Computed values

## Y at the Σ17 (530)[001] symmetric tilt grain boundary in bcc Mo, one solute atom per 0.87 nm²
r2SCAN results
remark: this method missed its lab check
E_seg,min (from a bulk Mo substitutional site, negative if bound): -1.41 eV